r2SCAN gives an O atom (bonded to 1 In, 1 Ga and 2 Zn; 2.57 Å from the defect) at interstitial H (charge +1; as a hydroxyl; nearest metals In at 2.3 Å, Zn at 2.4 Å, Zn at 2.4 Å, Ga at 2.7 Å and In at 2.8 Å) in amorphous phase of InGaZnO4 (3 K/ps quench) (remark: such values missed their lab check; a learned potential made the glass; includes a lasting rearrangement of the glass) a ¹⁷O NMR quadrupolar coupling parameter C_Q of -3.22 MHz and a quadrupolar asymmetry of 0.49.